Relaxed structures from a DFT study of the aqueous equilibrium [Sc(C5H7O2)(H2O)5]²⁺ ⇌ [Sc(C5H7O2)(OH)(H2O)3]⁺ + H2O + H⁺; ligand, in any protonation state: acetylacetonate

They can include metastable forms and fragments. Learned potentials proposed many of the starting structures.

A dissolved species (5 C, 14 H, 6 O and 1 Sc atoms, charge +1, singlet), relaxed in B3LYP-D4 in a continuum of water:
26
pbc="F F F"
Sc -0.324 0.359 -1.306
C -1.516 -2.402 1.928
C -0.615 -1.455 1.19
O -1.065 -0.993 0.08
C 0.644 -1.117 1.716
C 1.555 -0.251 1.086
C 2.892 0.028 1.71
O 1.316 0.337 -0.03
H -1.069 -2.765 2.862
H -2.469 -1.894 2.149
H -1.752 -3.259 1.275
H 0.938 -1.566 2.664
H 3 1.114 1.867
H 3.686 -0.277 1.009
H 3.026 -0.496 2.665
O 0.516 2.117 -2.375
O -2.308 0.552 -2.272
O -1.238 2.001 -0.063
O 0.275 -0.824 -2.714
H 1.267 1.995 -2.979
H 0.682 2.946 -1.899
H -2.427 0.384 -3.22
H -2.966 1.22 -2.022
H -1.456 2.867 -0.441
H -0.827 2.181 0.798
H 0.235 -0.801 -3.679

A dissolved species (5 C, 16 H, 7 O and 1 Sc atoms, charge +1, singlet), relaxed in B3LYP-D4 in a continuum of water:
29
pbc="F F F"
Sc 0.286 0.397 -1.08
C -1.98 1.415 2.653
C -1.291 0.501 1.677
O -0.779 1.058 0.645
C -1.232 -0.881 1.921
C -0.604 -1.784 1.049
C -0.582 -3.254 1.366
O -0.027 -1.431 -0.038
H -2.395 0.874 3.512
H -1.262 2.173 3.007
H -2.789 1.955 2.133
H -1.696 -1.269 2.827
H -1.09 -3.486 2.311
H 0.464 -3.598 1.417
H -1.065 -3.808 0.544
O -1.281 0.23 -2.232
O 2.249 0.683 0.012
O 0.377 2.684 -0.956
O 1.363 1.292 -2.951
O 1.48 -1.281 -2.1
H -1.343 0.505 -3.157
H 0.236 3.205 -1.762
H 1.473 -2.061 -1.52
H 2.657 1.563 0.028
H 1.517 0.692 -3.698
H 2.974 0.054 -0.138
H 2.401 -1.144 -2.371
H 2.216 1.727 -2.791
H -0.277 2.989 -0.307

A dissolved species (5 C, 14 H, 6 O and 1 Sc atoms, charge +1, singlet), relaxed in B3LYP-D4 in a continuum of water:
26
pbc="F F F"
Sc 0.429 1.153 0.608
C -2.717 -0.638 -1.922
C -1.59 -0.623 -0.931
O -1.133 0.533 -0.609
C -1.093 -1.827 -0.403
C -0.062 -1.905 0.551
C 0.38 -3.238 1.082
O 0.546 -0.877 1.021
H -2.388 -0.139 -2.849
H -3.058 -1.654 -2.153
H -3.558 -0.049 -1.521
H -1.547 -2.758 -0.739
H -0.175 -4.072 0.635
H 0.248 -3.252 2.176
H 1.458 -3.365 0.886
O 2.39 1.498 1.571
O 0.359 3.176 -0.307
O 1.806 0.784 -1.145
O -0.521 1.797 2.164
H 3.236 1.472 1.096
H 2.491 2.147 2.286
H 0.954 3.444 -1.025
H 0.21 3.966 0.238
H 1.418 0.346 -1.92
H 2.38 1.484 -1.495
H -0.463 2.596 2.704

A dissolved species (5 C, 14 H, 6 O and 1 Sc atoms, charge +1, singlet), relaxed in B3LYP-D4 in a continuum of water:
26
pbc="F F F"
Sc 0.881 -0.565 -0.873
C -3.434 0.182 -0.287
C -1.961 0.376 -0.07
O -1.181 -0.359 -0.778
C -1.499 1.323 0.861
C -0.14 1.59 1.106
C 0.257 2.636 2.107
O 0.82 0.982 0.509
H -3.692 -0.873 -0.099
H -3.672 0.388 -1.344
H -4.041 0.83 0.357
H -2.24 1.896 1.416
H 0.875 3.399 1.605
H 0.888 2.171 2.882
H -0.609 3.116 2.578
O 0.802 -1.958 0.897
O 1.246 0.371 -2.526
O 0.665 -2.51 -1.911
O 3.061 -0.812 -0.544
H 1.406 -2.713 0.978
H 1.092 -2.661 -2.769
H 3.436 -1.475 0.057
H 1.929 0.293 -3.205
H 3.693 -0.708 -1.274
H 0.659 -3.364 -1.45
H 0.76 -1.554 1.779

A dissolved species with 12 outer waters (5 C, 38 H, 18 O and 1 Sc atoms, charge +1, singlet), relaxed in B3LYP-D4 in a continuum of water:
62
pbc="F F F"
Sc 0.369 0.736 -0.02
C -4.045 1.212 0.282
C -2.602 1.533 0.539
O -1.735 0.827 -0.097
C -2.261 2.572 1.421
C -0.949 3.013 1.664
C -0.697 4.171 2.584
O 0.087 2.478 1.125
H -4.215 0.135 0.434
H -4.276 1.43 -0.774
H -4.72 1.791 0.924
H -3.073 3.101 1.918
H -0.126 4.945 2.046
H -0.067 3.83 3.422
H -1.625 4.603 2.978
O 0.271 -0.298 1.955
O 0.725 1.587 -1.783
O 0.305 -1.237 -0.812
O 2.55 0.59 0.271
H 0.614 -1.223 2.008
H 0.972 -1.568 -1.468
H 2.879 -0.241 0.719
H 1.627 1.552 -2.143
H 3.029 0.623 -0.6
H -0.201 -1.995 -0.416
H 0.652 0.189 2.739
O -2.649 -0.6 -2.338
H -2.393 -0.179 -1.488
H -2 -0.216 -2.973
O -1.18 -3.157 0.322
H -1.749 -3.32 -0.471
H -1.716 -2.606 0.941
O 1.069 -2.937 1.944
H 0.973 -3.452 2.759
H 0.365 -3.254 1.338
O 2.663 2.717 2.155
H 1.759 2.911 1.825
H 2.938 2.013 1.533
O 0.767 -1.384 -4.921
H 0.14 -2.088 -5.147
H 0.208 -0.637 -4.582
O 3.45 -1.694 1.314
H 2.653 -2.221 1.548
H 3.939 -1.588 2.144
O 2.151 -1.829 -2.662
H 2.601 -2.688 -2.664
H 1.673 -1.761 -3.534
O -0.668 0.643 -3.825
H -0.93 1.385 -4.392
H -0.15 1.045 -3.06
O -2.676 -3.287 -1.955
H -2.639 -2.316 -2.164
H -2.209 -3.723 -2.684
O -2.328 -1.414 2.152
H -2.408 -1.817 3.03
H -1.498 -0.891 2.189
O 1.366 1.085 3.97
H 1.948 1.683 3.439
H 1.968 0.554 4.513
O 3.496 0.527 -2.239
H 3.138 -0.366 -2.468
H 4.438 0.506 -2.463

A dissolved species with 12 outer waters (5 C, 40 H, 19 O and 1 Sc atoms, charge +1, singlet), relaxed in B3LYP-D4 in a continuum of water:
65
pbc="F F F"
Sc 0.231 -0.267 0.307
C -1.784 0.382 4.261
C -1.302 -0.436 3.095
O -0.631 0.179 2.204
C -1.601 -1.81 3.026
C -1.128 -2.649 2.005
C -1.466 -4.115 2.031
O -0.404 -2.243 1.027
H -2.293 -0.227 5.019
H -0.927 0.903 4.718
H -2.476 1.157 3.892
H -2.19 -2.254 3.827
H -2.087 -4.383 2.894
H -0.535 -4.705 2.054
H -1.995 -4.381 1.101
O -1.402 -0.492 -0.861
O 2.071 0.397 1.39
O -0.225 1.985 0.343
O 1.075 0.681 -1.568
O 1.786 -1.714 -0.375
H -1.578 0.162 -1.558
H -0.44 2.381 -0.539
H 1.557 -2.613 -0.69
H 2.289 1.355 1.363
H 1.002 0.158 -2.398
H 2.933 -0.092 1.392
H 2.59 -1.404 -0.851
H 1.952 1.125 -1.571
H -0.977 2.253 0.93
O -3.704 -0.904 0.476
H -3.427 -1.185 1.362
H -2.848 -0.754 -0.012
O 2.235 3.069 0.842
H 1.272 2.895 0.707
H 2.307 3.835 1.43
O 0.423 -0.728 -3.818
H 0.914 -1.011 -4.603
H -0.07 -1.524 -3.477
O 4.493 -0.846 1.371
H 4.537 -0.916 0.389
H 4.437 -1.76 1.687
O -1.648 1.046 -3.46
H -2.278 1.096 -4.194
H -0.915 0.462 -3.765
O 4.143 -0.689 -1.347
H 4.03 0.285 -1.437
H 4.689 -0.975 -2.093
O -1.031 3.19 -1.972
H -0.41 3.78 -2.425
H -1.232 2.456 -2.61
O 0.446 -4.039 -0.835
H 0.615 -4.943 -0.531
H 0.039 -3.559 -0.072
O 3.494 1.997 -1.348
H 3.177 2.512 -0.569
H 3.705 2.647 -2.035
O -1.129 -2.548 -2.598
H -1.28 -1.847 -1.905
H -0.61 -3.232 -2.127
O -2.437 2.86 1.664
H -2.782 3.402 0.91
H -2.255 3.495 2.373
O -3.238 4.126 -0.631
H -2.458 3.878 -1.185
H -3.248 5.095 -0.624
